According to HSE06@PBE, a (11-20)-oriented surface of trigonal AlGaN2 (P3m1) (4.7 Å thick film) has a calculated VBM–CBM gap of 2.85 eV.
At the DFT (r2SCAN) level, orthorhombic AlAs3In3Sb (Amm2) shows a calculated VBM–CBM gap of 0.28 eV.